DFT results

| Formula | System | Method | Remark | Surface stress component parallel to the 5.08 Å lattice vector (positive = tensile) [N/m] | in-plane surface stress normal to the 5.08 Å lattice vector (positive = tensile) [N/m] | Magnitude of the shear component of the surface stress along the 5.08 Å axis [N/m] |
|---|---|---|---|---|---|---|
| a free-standing (010) film of 2 cation layers cut from polar orthorhombic (Pca21) ZrO2 | polar axis c, with 2 H2O taken up on each face per 27 Å² cell | r2SCAN+rVV10 | not checked against measurements | -0.76 | -1.58 | 0.00 |